Calculated properties

r2SCAN run on Rh2ZrSn (Pmmn) finished: per-atom electron population of the occupied Rh(4d) states = 8.4, normalized first moment of the occupied Rh 4d projected density of states about EF = -2.89 eV, per-atom electron population of the occupied Zr(4d) states = 2.9, normalized first moment of the occupied Zr 4d projected density of states about EF = -3.15 eV, per-atom electron population of the occupied Sn(5s) states = 1.3, normalized first moment of the occupied Sn 5s projected density of states about EF = -8.77 eV
r2SCAN shifted to the HSE06 gap run on CsRbK2Sb2O5 (#8) finished: refractive index in the long-wavelength limit = 1.77, ε∞ = 3.14, optical constant n at 589 nm = 1.82, long-wavelength Δn = 0.069, optical birefringence at 589 nm = 0.088, Abbe number (νd) = 20
r2SCAN+U run on Ba2YCr3O7 (#47) finished: largest spin magnetic moment in an atom-centered sphere = 2.81 μB
r2SCAN+U run on RbCeIn2Cl6 (#146) finished: minimum cerium–chlorine bond distance d_min = 2.76 Å, minimum indium–chlorine bond distance d_min = 3.04 Å, minimum rubidium–chlorine bond distance d_min = 3.21 Å
r2SCAN run on Cu2SbTe (#187) finished: mean atoms-in-molecules (AIM) basin volume for Cu = 13.4 Å³, mean atoms-in-molecules (AIM) basin volume for Sb = 25.3 Å³, mean atoms-in-molecules (AIM) basin volume for Te = 27.7 Å³
HSE06 run on Ca2ScAlS5 (Cmc21) finished: calculated VBM–CBM gap = 2.87 eV
r2SCAN+rVV10 shifted to the HSE06 gap run on Li2SrCdCl6 (C2/c) finished: refractive index in the long-wavelength limit = 1.69, ε∞ = 2.84, optical constant n at 589 nm = 1.71, long-wavelength Δn = 0.018, optical birefringence at 589 nm = 0.018, Abbe number (νd) = 43
r2SCAN run on CaSbO2At (#63) finished: calculated VBM–CBM gap = 2.68 eV